Calculated properties

r2SCAN on HSE06 geometries run on sinoite (disilicon dinitride oxide), bismuth-for-silicon substitution, charge -2, spin 1/2, about C1 symmetry, nucleus: O with 2 Si at 1.64 Å, 2.82 Å from the atom with the most spin (remark: this charge is never the stable one) finished: ¹⁷O quadrupole coupling constant = -5.48 MHz, N↑ − N↓ in the atom's Voronoi cell = 0.025 electrons
PBEsol on HSE06 geometries run on ferroelectric orthorhombic hafnia, aluminum-for-hafnium substitution next to a silicon-for-hafnium substitution, charge 0, spin 1/2, about C1 symmetry, nucleus: O with 1 Si at 1.67 Å and 2 Hf at 2.22 to 2.33 Å, 2.67 Å from the atom with the most spin (remark: a lower, rearranged state exists; the electron may be partly the host's own; the sign means little, as η is near 1) finished: ¹⁷O quadrupole coupling constant = 4.12 MHz
r2SCAN on HSE06 geometries run on bixbyite indium(III) oxide, osmium-for-indium substitution, charge +1, spin 1, on the In site with 6 O at a mean 2.18 Å, about Ci symmetry, nucleus: O with 1 Os at 2.05 Å and 3 In at 2.19 to 2.26 Å, 2.05 Å from the atom with the most spin, mean of 2 alike finished: ¹⁷O quadrupole coupling constant = -3.18 MHz, N↑ − N↓ in the atom's Voronoi cell = 0.041 electrons
r2SCAN on HSE06 geometries run on monoclinic zirconium dioxide, strontium-for-zirconium substitution next to a tantalum-for-zirconium substitution, charge 0, spin 1/2, about C1 symmetry, nucleus: O with 1 O at 2.09 Å and 4 Zr at 2.22 to 2.47 Å, 2.09 Å from the atom with the most spin (remark: this charge is never the stable one) finished: ¹⁷O quadrupole coupling constant = -6.32 MHz, N↑ − N↓ in the atom's Voronoi cell = 0.424 electrons
r2SCAN on HSE06 geometries run on rutile stannic oxide, nitrogen-for-oxygen substitution next to an antimony-for-tin substitution, charge +1, spin 1/2, about Cs symmetry, nucleus: O with 1 Sb at 2.01 Å and 2 Sn at 2.09 to 2.13 Å, 2.62 Å from the atom with the most spin finished: ¹⁷O quadrupole coupling constant = 6.51 MHz, N↑ − N↓ in the atom's Voronoi cell = 0.001 electrons
r2SCAN on HSE06 geometries run on corundum (aluminum oxide), molybdenum in an interstitial position, charge +2, spin 1, about S6 symmetry, nucleus: O with 4 Al at 1.86 to 1.99 Å, 3.3 Å from the atom with the most spin, mean of 6 alike finished: ¹⁷O quadrupole coupling constant = 2.27 MHz, N↑ − N↓ in the atom's Voronoi cell = 0.001 electrons
r2SCAN on HSE06 geometries run on rutile TiO2 (P42/mnm), Os on Ti's site, charge +2, spin 1, about C2h symmetry, nucleus: O with 1 Os at 1.90 Å and 2 Ti at 2.07 Å, 1.9 Å from the atom with the most spin, mean of 2 alike finished: ¹⁷O quadrupole coupling constant = -3.00 MHz, N↑ − N↓ in the atom's Voronoi cell = 0.061 electrons
r2SCAN on HSE06 geometries run on argutite (germania), nitrogen-for-oxygen substitution next to an oxygen monovacancy, charge 0, spin 1/2, about C2v symmetry, nucleus: O with 3 Ge at 1.87 to 1.93 Å, 1.87 Å from the atom with the most spin, mean of 4 alike (remark: this charge is never the stable one) finished: ¹⁷O quadrupole coupling constant = 7.52 MHz, N↑ − N↓ in the atom's Voronoi cell = 0.042 electrons
r2SCAN on HSE06 geometries run on HfZrO4 (Pc), N on O's site next to N on O's site, polar orthorhombic phase, Hf and Zr in alternate (001) planes, charge +3, spin 1/2, on the O site with 2 Hf and 1 Zr at a mean 2.11 Å and the O site with 2 Hf and 2 Zr at a mean 2.19 Å, about C1 symmetry, nucleus: O with 2 Zr at 2.14 to 2.31 Å and 2 Hf at 2.19 Å, 4.39 Å from the atom with the most spin finished: ¹⁷O quadrupole coupling constant = -0.75 MHz, N↑ − N↓ in the atom's Voronoi cell = 0.008 electrons
r2SCAN on HSE06 geometries run on quartz (silicon dioxide) (No. 154), osmium-for-silicon substitution, charge +2, spin 1, about C2 symmetry, nucleus: O with 1 Si at 1.74 Å and 1 Os at 1.78 Å, 1.78 Å from the atom with the most spin, mean of 2 alike (remark: the ground state is unsure) finished: ¹⁷O quadrupole coupling constant = -6.40 MHz, N↑ − N↓ in the atom's Voronoi cell = 0.238 electrons
r2SCAN on HSE06 geometries run on A-lanthana, manganese-for-lanthanum substitution, charge +1, spin 3/2, about Cs symmetry, nucleus: O with 1 Mn at 1.76 Å and 3 La at 2.41 to 2.44 Å, 1.76 Å from the atom with the most spin (remark: this charge is never the stable one) finished: ¹⁷O quadrupole coupling constant = -5.85 MHz, N↑ − N↓ in the atom's Voronoi cell = 0.045 electrons
r2SCAN on HSE06 geometries run on C-type yttria, native oxygen interstitial next to a native oxygen interstitial, charge +1, spin 1/2, about C1 symmetry, nucleus: O with 1 O at 1.46 Å and 3 Y at 2.23 to 2.43 Å, part of the defect, 2.72 Å from the atom with the most spin finished: ¹⁷O quadrupole coupling constant = -17.9 MHz, N↑ − N↓ in the atom's Voronoi cell = 0.007 electrons
r2SCAN on HSE06 geometries run on zircon (ZrSiO4), lanthanum-for-zirconium substitution next to an oxygen monovacancy, charge +2, spin 1/2, about C1 symmetry, nucleus: O with 1 Si at 1.65 Å and 2 Zr at 2.19 to 2.29 Å, 2.29 Å from the atom with the most spin (remark: the defect's images may have set the spin's place) finished: ¹⁷O quadrupole coupling constant = 3.52 MHz, N↑ − N↓ in the atom's Voronoi cell = 0.301 electrons
PBEsol on HSE06 geometries run on 4H-SiC (P63mc), Ga on Si's site next to O on C's site, 4H polytype, charge 0, spin 1/2, on the hexagonal site of Si and the quasi-cubic site of C, about C1 symmetry, nucleus: O with 2 Si at 1.76 Å and 1 Ga at 2.15 Å, part of the defect, 2.45 Å from the atom with the most spin (remark: the sign means little, as η is near 1) finished: ¹⁷O quadrupole coupling constant = -3.52 MHz
DD-PBE0 on HSE06 geometries run on zircon-type hafnium orthosilicate, nitrogen-for-oxygen substitution next to a nitrogen-for-oxygen substitution, charge -1, spin 1/2, about C1 symmetry, nucleus: O with 1 Si at 1.63 Å and 2 Hf at 2.12 to 2.25 Å, 2.81 Å from the atom with the most spin (remark: this charge is never the stable one; the sign means little, as η is near 1) finished: ¹⁷O quadrupole coupling constant = -2.74 MHz
r2SCAN on HSE06 geometries run on wurtzite zinc(II) oxide (No. 186), silver-for-zinc substitution next to a fluorine-for-oxygen substitution, charge +1, spin 1/2, about Cs symmetry, nucleus: O with 3 Zn at 1.98 to 1.99 Å and 1 Ag at 2.14 Å, 2.14 Å from the atom with the most spin finished: ¹⁷O quadrupole coupling constant = -3.66 MHz, N↑ − N↓ in the atom's Voronoi cell = 0.214 electrons